First-principles data

r²SCAN+rVV10 predicts that PrCu2Sn2(103) surface (I4/mmm, no. 139) has a surface energy γ of 0.88 J m-2.
r²SCAN gives the (11-21) surface of Sc3CuGa2 (P-3m1) a surface energy γ of 1.46 J m-2.
r²SCAN predicts that Cu2ZnSnTe2Se2(31-1) surface (C2, no. 5) has a surface energy γ of 0.39 J m-2.
r²SCAN gives the (110) surface of CdGeO3 (C2/c) a surface energy γ of 0.76 J m-2.
GGA-PBEsol predicts that Sc6MnBi2(11-21) surface (P-62m, no. 189) (ISPIN = 1) has a surface energy γ of 1.26 J m-2.
r²SCAN gives the (131) surface of ScGe2 (Cmcm) a surface energy γ of 1.14 J m-2.
r²SCAN predicts that Ti2Ni-type Hf2Co(111) surface (ISPIN = 1) has a surface energy γ of 2.04 J m-2.
r²SCAN predicts that Fe2NiB(101) surface (Pnma, no. 62) has a surface energy γ of 2.43 J m-2.